DFT results

Formula, Space group, Case, Theory, Remark, Result
SrLaVO5, P21/c, -, DFT-r2SCAN, -, energy of formation -3.3 eV per atom
copper thiophosphate, No. 121, -, DFT-r2SCAN, -, density 4.23 g/cm³; energy above competing phases 6 meV/atom; cohesive energy 3.73 eV/atom
Ag2Sc3AsTe4, No. 166, -, DFT-HSE06, without spin-orbit coupling, calculated band gap 0.1 eV
Bi3V3O11, No. 148, -, DFT-r2SCAN, -, calculated least direct gap 0.27 eV
niobium diboride, No. 166, -, anisotropic Eliashberg theory in r2SCAN, -, "superconducting temperature by anisotropic Eliashberg theory in r2SCAN, with any correction for spin-orbit coupling 0.0 K"
AgAlP2S6, No. 61, -, HSE06+D3, -, net moment 0.0 μB per atom
Pr2FeAlN4, P21/m, -, DFT-r2SCAN, -, bulk modulus 164 GPa
Pr2NiSn4, No. 62, -, DFT-r2SCAN, -, density 7.66 g/cm³; energy above competing phases -15 meV/atom; states at Fermi level 0.44 per eV per atom
sodium peroxide, No. 194, -, rev-vdW-DF2, -, net moment 0.0 μB per atom
Ni3Sn, Fm-3m, -, G0W0 from r2SCAN, -, lifetime of electrons at 2 eV by G0W0 5.0 fs; inelastic mean free path of electrons at 2 eV by G0W0 5.8 nm; inelastic mean free path of electrons at 5 eV by G0W0 2.2 nm; lifetime of holes at 2 eV by G0W0 1.7 fs; inelastic mean free path of holes at 2 eV by G0W0 0.2 nm
CaTi3N4, No. 166, "double counting: following, kelvin: 600, wavelength: 555", r2SCAN+DMFT at 600 K with no U on the anions, -, paramagnet's gap in DMFT's optics 0.0 eV
MgHfTaN3, P-6m2, -, DFT-r2SCAN, -, calculated band gap 0.0 eV